| Formula | Symmetry | System | Theory | Remark | Result |
|---|---|---|---|---|---|
| FeTiSi(010) slab | #62 | 5.8 Å film | HSE | - | work function 4.71 eV |
| rhombohedral elemental bismuth | - | - | HSE | doubtful | density of states within about 0.4 eV of the Fermi level 0.109 states/eV per atom |
| CuScSrTe$_{3}$(010) slab | #11 | 6.3 Å film | HSE | - | surface energy 0.61 J/m² |
| Al$_{4}$CuNiPt$_{2}$ | #99 | - | r²SCAN | - | calculated band gap 0.00 eV |
| V$_{15}$SiAl$_{8}$C$_{8}$ | #156 | - | r²SCAN | - | lattice constant a 5.762 Å; lattice constant c 13.14 Å |
| Sc3Ni8In | R3m | Ga substituting for In, 1 in 4 | HSE12 | - | density of states within about 0.4 eV of the Fermi level 0.494 states/eV per atom |
| Cd$_{2}$Si$_{2}$P$_{3}$As | #5 | - | GGA-PBEsol | doubtful | mean electronic relative permittivity 11.64; long-wavelength refractive index (mean over directions) 3.412 |
| Zr$_{3}$Al$_{2}$Zn$_{3}$N$_{8}$ | #8 | S substitutional on N (site 5 of 6), 1 in 16 | r²SCAN | - | calculated widest gap near the Fermi level 1.846 eV; calculated gap between filled and empty levels 0.000 eV |
| Cd$_{2}$MgSTe$_{2}$(010) slab | #44 | 19.9 Å film | HSE | - | calculated band gap 2.10 eV |
| ZrSc$_{3}$ | #123 | - | GGA-PBEsol | - | lowest optical phonon at the zone centre (negative if imaginary) 102.3 cm⁻¹ |
| AlRh$_{5}$Ti$_{4}$(110) slab | #123 | 8.2 Å film | HSE | - | work function 4.36 eV |
| scandium orthoaluminate perovskite | - | Mn substitutional on Al, 1 in 8 | GGA-PBEsol | - | substitution energy 4.09 eV |
| CsCdZn3As3 | Pmm2 | neutral Zn interstitial, 32-atom cell, from the pure elements | PET-OMat-S (machine-learned potential) | - | defect formation energy 1.52 eV |
| Ti$_{3}$SrBa$_{2}$O$_{9}$ | #35 | neutral Ba monovacancy, 30-atom cell | r²SCAN | - | mean outward shift of the defect site's first shell of neighbours 0.044 Å; largest shift of a host atom 0.110 Å |
| IrY$_{2}$Si$_{2}$ | - | (100)-cut slab, about 13 Å thick (on the ordered crystal's own axes), with La for the outermost Y | GGA-PBEsol | - | density of states within about 0.2 eV of the Fermi level 0.617 states/eV per atom |
| magnesium dicarbide | - | (110)-cut slab, about 14 Å thick, with Si for the outermost C | WC | - | electron affinity 3.85 eV |